Computed values

1. SnSi7 (P3m1, #156), substitutional P impurity at the Si site (P_Si) (site 1 of 7), 1 out of 28: rSCAN (remark: doubtful: it includes the strain energy of another functional's geometry) substitution energy E_sub 0.27 eV